Computed values

| crystal | symmetry | case | method | remark | result |
|---|---|---|---|---|---|
| 2H-tungsten diselenide | P63/mmc | Ge_{W}, 1 in 18 | DSH | - | net spin magnetization integrated over the cell 2 μB; maximum local spin moment 0.218 μB |
| monoclinic Br4CaRb2 | C2/m | Se_{Br} (next to 2 Ca), 1 in 20 | DFT (PBEsol) | - | net spin magnetization integrated over the cell 1 μB |
| In6Al2P5Sb3 | Pm | neutral In vacancy (site 6 of 6), 32-atom cell | DFT (r2SCAN) | doubtful: the moment doesn't fit the electron count, so bands are partly filled on this k-mesh | net spin magnetization integrated over the cell 1.222 μB; maximum local spin moment 0.336 μB |
| cubic americium dioxide (AmO2) | Fm-3m | N_{O}, 1 in 16 | PBEsol+SOC | - | net spin magnetization integrated over the cell 36.34 μB; maximum local spin moment 4.814 μB; maximum absolute site-resolved orbital moment m_orb 1.625 μB |
| cubic H6LiNa2Rh | Fm-3m | neutral Va_{Na}, 40-atom cell | rSCAN | - | net spin magnetization integrated over the cell 1 μB; maximum local spin moment 0.150 μB |
| tetragonal O8SiSn6 | I-4m2 | Bi_{Sn}, 1 in 12 | DFT (r2SCAN) | - | net spin magnetization integrated over the cell 1 μB; maximum local spin moment 0.127 μB |
| aluminum nitride (AlN) | - | Ir_{Al}, 1 in 24 | PBEsol+SOC | - | net spin magnetization integrated over the cell 1.962 μB; maximum absolute site-resolved orbital moment m_orb 0.263 μB |
| K2RuO2F4 | C2/m | neutral K vacancy, 36-atom cell | DFT (r2SCAN) | - | net spin magnetization integrated over the cell 1 μB; maximum local spin moment 0.182 μB |
| trigonal InSiTe3 | P-31m | Mo_{In}, 1 in 6 | DFT-LDA | - | net spin magnetization integrated over the cell 2.913 μB; maximum local spin moment 1.921 μB |
| T′-La438 | - | - | hybrid DFT (HSE06) | - | net spin magnetization integrated over the cell 4 μB; maximum local spin moment 0.819 μB |
| monoclinic ordered Hf0.25Zr0.5Ti0.25O2 | C2/m | H_{O} (next to 1 Hf and 2 Zr), 1 in 24 | DFT (PBEsol) | doubtful: the cell isn't fully relaxed | net spin magnetization integrated over the cell 1 μB; maximum local spin moment 0.238 μB |
| WO3 | P63/mcm | P substituting for O (next to 1 W), 1 in 18 | AM05 | doubtful: the moment doesn't fit the electron count, so bands are partly filled on this k-mesh | net spin magnetization integrated over the cell 0.797 μB; maximum local spin moment 0.547 μB |
| spinel FeO4V2 | - | Au_{Fe}, 1 in 4 | hybrid DFT (HSE06) | - | net spin magnetization integrated over the cell 3 μB; maximum local spin moment 4.030 μB |
| orthorhombic CRb | Pnma | neutral Va_{C} (5-fold site), 32-atom cell | DFT (PBEsol) | - | net spin magnetization integrated over the cell 2 μB |
| HMnCl3 | P-1 | neutral Mn vacancy, 30-atom cell | r2SCAN+rVV10 | not the ground state | net spin magnetization integrated over the cell 23 μB; maximum local spin moment 4.474 μB |
| monoclinic Fe7Ni2Pt3 | P2/m | W_{Fe} (site 4 of 5), 1 in 14 | hybrid DFT (HSE06) | doubtful: the cells may be in different spin or electronic states, so their differences needn't come from the stated change | net spin magnetization integrated over the cell 44.42 μB |
| rhombohedral KO2Rh | R-3m | N_{O}, 25% N | TASK | - | net spin magnetization integrated over the cell 1 μB; maximum local spin moment 0.465 μB |
| orthorhombic CuFe2S3 | Pnma | neutral Va_{Cu}, 24-atom cell | HSE12s | - | net spin magnetization integrated over the cell 15 μB; maximum local spin moment 2.900 μB |
| orthorhombic GaNO2Zn2 | Cmc21 | Cd_{Ga}, 1 in 6 | DFT (PBEsol) | - | net spin magnetization integrated over the cell 1 μB; maximum local spin moment 0.252 μB |
| zincblende beryllium selenide | - | Bi_{Be}, 1 in 27 | DFT-LDA | doubtful | net spin magnetization integrated over the cell 0.004 μB; maximum local spin moment 0.000 μB |
| trigonal F6Na2Th | P321 | O_{F} (3-fold site), 1 in 18 | DFT (r2SCAN) | - | net spin magnetization integrated over the cell 1 μB; maximum local spin moment 0.902 μB |
| Ga4Al4P7As | P1 | neutral H interstitial, 32-atom cell | DFT (r2SCAN) | doubtful | net spin magnetization integrated over the cell 0.333 μB; maximum local spin moment 0.022 μB |
| rhombohedral CdO6Rb2Se2 | R-3m | Bi_{Se}, 1 in 6 | N12 | - | net spin magnetization integrated over the cell 1.003 μB; maximum local spin moment 0.230 μB |
| Bi2SbScSe6 | - | As_{Se} (site 2 of 6) in a sheet, 1 in 24 | DFT (PBEsol) | doubtful | net spin magnetization integrated over the cell 0.324 μB; maximum local spin moment 0.041 μB |
| monoclinic nickel(II) tungstate (NiWO4) | P2/c | H_{O} (next to 1 Ni and 2 W), 6.25% H | TM | not the ground state | net spin magnetization integrated over the cell 7 μB; maximum local spin moment 1.552 μB |
| PtSSe | R-3m | V substituting for Pt, 1 in 8 | r2SCAN+D3(BJ) | doubtful: the moment doesn't fit the electron count, so bands are partly filled on this k-mesh | net spin magnetization integrated over the cell 1.5 μB; maximum local spin moment 1.570 μB |
| monoclinic Cd6SSe3Te2 | Pm | Bi_{Te} (site 1 of 2), 1 in 8 | BEEF-vdW | doubtful | net spin magnetization integrated over the cell 0.450 μB; maximum local spin moment 0.076 μB |
| Hf2Ti2VN5 | R-3m | P substituting for N (next to 6 Hf), 6.67% P | DFT (r2SCAN) | doubtful: the run may have ended in a false, metastable or unconverged electronic or spin state | net spin magnetization integrated over the cell 0.127 μB; maximum local spin moment 0.012 μB |
| rhombohedral BiF6Mo | R-3 | neutral Va_{Bi}, 32-atom cell | DFT (r2SCAN) | - | net spin magnetization integrated over the cell 9 μB; maximum local spin moment 1.981 μB |
| zinc telluride (ZnTe) | - | Si_{Te}, 1 in 16 | DFT (r2SCAN) | doubtful: the moment doesn't fit the electron count, so bands are partly filled on this k-mesh | net spin magnetization integrated over the cell 0.889 μB; maximum local spin moment 0.174 μB |
| rhombohedral calcium titanium oxide (CaTiO3) | R-3 | neutral Ca_{Ti}, 40-atom cell | DFT (PBEsol) | - | net spin magnetization integrated over the cell 2 μB; maximum local spin moment 0.436 μB |
| orthorhombic CuS3SnY | Ama2 | Co_{Cu}, 1 in 6 | GAM | - | net spin magnetization integrated over the cell 2 μB; maximum local spin moment 1.830 μB |